## SnGe (C2/m), +2.25% biaxial strain in the (001) plane
DFT (r2SCAN) results
remark: doubtful: it includes the strain energy of another functional's geometry
strain energy: 3.420 meV per atom

## tetragonal SrZrO3 (I4/mcm), +2.4% biaxial strain in the (001) plane, other dimensions held
DFT-PBEsol results
strain energy: 15.20 meV per atom
avg. in-plane stress (+ = tension): 7.316 GPa

## ordered Sn0.5625Si0.4375 (Cmm2, No. 35), under biaxial strain of -0.8% in the (001) plane
MACE-MPA-0 (machine-learned potential) results
strain energy: 0.774 meV per atom
avg. in-plane stress (+ = tension): -0.553 GPa

## Cu3In4 (I4/mmm, No. 139), under biaxial strain of -1.5% in the (100) plane
PET-OMat-S (machine-learned potential) results
strain energy: 1.244 meV per atom
avg. in-plane stress (+ = tension): -0.616 GPa